Simulation summary

Crystal  Symmetry  Method  Result
triclinic Zn4HfSn3O12  P-1, #2  r2SCAN meta-GGA  average distance between Sn and its 6 nearest neighbours 2.070 angstrom
orthorhombic ordered Sn0.75Ge0.25O2  Immm, #71  r2SCAN meta-GGA  average distance between Sn and its 6 nearest neighbours 2.054 angstrom
Cd4SnSiO8  P2/m  HSE06 hybrid DFT  average distance between Sn and its 6 nearest neighbours 2.061 angstrom; average distance between Si and its 6 nearest neighbours 1.875 angstrom
monoclinic TiSn2S2Se4  C2/m, #12  r²SCAN+D3(BJ)  average distance between Sn and its 6 nearest neighbours 2.628 angstrom